We ran r2SCAN+rVV10 on thallium bismuth telluride (10$\bar{1}$4)/HgCdTe$_2$(100) [zincblende (110)], fit 3 and found that its work of separation is 0.442 J m⁻², its d$_{min}$ (film–substrate) is 2.88 Å and its potential step due to the interface dipole is -0.297 eV.
We ran r2SCAN+rVV10 on hexagonal gallium nitride (11$\bar{2}$0)/bismuth dioxide (100) and found that its work of separation is 1.02 J m⁻², its d$_{min}$ (film–substrate) is 2.00 Å and its potential step due to the interface dipole is 1.64 eV.
We ran r2SCAN+rVV10 with HSE06 band edges on Fm-3m Rh(100) on Pm-3m Sr3BiN(100), fit 2 (remark: this method failed a lab check: a barrier's change between two metals on one substrate) and found that its Schottky barrier Φ$_n$ is 0.282 eV.
When F-43m ZnTe(110) on Pm-3m BaSnO3(110), fit 4 is calculated with r2SCAN+rVV10, the work of separation is 0.618 J m⁻², the d$_{min}$ (film–substrate) is 1.88 Å and the potential step due to the interface dipole is -0.184 eV.
We ran r2SCAN+rVV10 on erbium antimonide (100)/cubic tantalum nitride (100) and found that its work of separation is 1.48 J m⁻², its d$_{min}$ (film–substrate) is 2.47 Å and its work function of ErSb minus that of TaN is 1.02 eV.
When orthorhombic copper germanium telluride (Cu$_2$GeTe$_3$) (Imm2) is calculated with r2SCAN+rVV10, the D$_{calc}$ is 6.11 g/cm3, the energy above the convex hull of competing phases is 15 meV atom⁻¹, the atomization energy per atom is 3.40 eV/atom and the electronic density of states at the Fermi level N(E$_F$) is 0.15 per eV per atom. In the lab, Cu2GeTe3 (phase not stated) shows a density of 5.92 g/cm³.
We ran DFT (r2SCAN) on an amorphous SiO$_2$/HfO$_2$ gate stack with 50% Pa–50% Ta oxide dipole layer (remark: a learned potential made the glass) and found that its change in threshold voltage is -0.125 V, its thickness increase is 3.33 Å and its E$_{form}$ per cation w.r.t. crystalline oxide is 0.191 eV.
We ran r2SCAN+rVV10 on silver thiophosphate (010)/aluminum phosphide (111)A and found that its work of separation is 1.14 J m⁻², its d$_{min}$ (film–substrate) is 2.35 Å and its potential step due to the interface dipole is 0.461 eV.
We ran r2SCAN+DMFT at 600 K, paramagnetic on tetragonal CrIrO$_4$ (I4$_1$md) (double counting: following, kelvin: 600) and found that its DMFT-calculated electronic gap of the paramagnet is 0.0 eV, its largest long-lived local moment along one axis in paramagnetic DMFT is 2.74 Bohr magnetons and its maximum instantaneous local moment along a single axis (DMFT) is 2.96 Bohr magnetons.
We ran r2SCAN+rVV10 on Ru$_4$Si$_3$(001)/tantalum nitride (10$\bar{1}$1) [P$\bar{6}$m2], fit 3 and found that its work of separation is 4.82 J m⁻², its d$_{min}$ (film–substrate) is 2.02 Å and its work function of Ru$_4$Si$_3$ minus that of TaN is 0.253 eV.
We ran r2SCAN+rVV10 with HSE06 band edges on P63/mmc AuSn(10-11) on Fm-3m BaSe(100) (remark: this method failed a lab check: a barrier's change between two metals on one substrate) and found that its Schottky barrier Φ$_n$ is 0.980 eV and its Schottky barrier Φ$_p$ is 1.69 eV.
We ran r2SCAN+rVV10 on hexagonal niobium nitride (10$\bar{1}$2)/thallium hexachloroplatinate (100) and found that its d$_{min}$ (film–substrate) is 2.46 Å and its potential step due to the interface dipole is -0.722 eV.